DFT results

amorphous indium zinc oxide with an atomic In:Zn ratio of 1:5, Zn atom (bonded to 4 O; 3.49 Å from the defect) at interstitial H (charge +1; as a hydroxyl; nearest metals Zn at 2.3 Å, Zn at 2.3 Å, Zn at 2.6 Å, Zn at 2.6 Å and Zn at 2.7 Å) by r2SCAN (remark: such values missed their lab check; a learned potential made the glass; the sign means little, as η is near 1) -> quadrupole coupling C_Q of ⁶⁷Zn -15.6 MHz, field-gradient asymmetry η 0.93
amorphous gallium zinc oxide with an atomic Ga:Zn ratio of 1:5, Zn atom (bonded to 4 O at 1.89 to 2.11 Å), melt-quench model no. 6, without defects by r2SCAN with semicore states (remark: such values missed their lab check; a learned potential made the glass) -> quadrupole coupling C_Q of ⁶⁷Zn 44.0 MHz